Computed values

Compound; Functional; Result
junction between ZnxCd1−xSe (x = 0.4375) and Cd0.3125Mg0.6875S0.0625Se0.9375 (substrate: Zn0.3125Cd0.6875Se(001)); HSE06 + SOC; "CBM of Cd0.3125Mg0.6875S0.0625Se0.9375 relative to Zn0.4375Cd0.5625Se 0.554 eV; VBM of Zn0.4375Cd0.5625Se relative to Cd0.3125Mg0.6875S0.0625Se0.9375 0.526 eV; calculated bandgap of Zn0.4375Cd0.5625Se 1.64 eV; calculated bandgap of Cd0.3125Mg0.6875S0.0625Se0.9375 2.72 eV"
Ni(001) on Y2Si2O7(110) (thortveitite structure); r²SCAN+rVV10; film–substrate separation 1.93 Å